Simulation summary

gaseous CHF2Br⁻, doublet, in loosely held pieces, anion of: bromodifluoromethane by ωB97X-D3(BJ) => internuclear separation R(C–H) 1.103 Å, minimum C-F distance 1.343 Å, internuclear separation R(C–Br) 3.569 Å